{"formula": "NASICON-type KSn2P3O12", "xc": "r2SCAN", "main component V_zz of the EFG tensor at P [×10²¹ V/m²]": 0.63, "EFG asymmetry parameter η at the P site": 0.87}